Compound & Space group & Theory & Result & expt. \\
\hline
W$_2$MoS$_5$Te & No. 8 & rVV10 & formation energy -0.8 eV/atom & - \\
scandium sesquioxide & No. 60 & HSE06 & calculated smallest direct gap 5.467 eV & Sc2O3 (cubic, Ia-3): band gap = 6.0 eV \\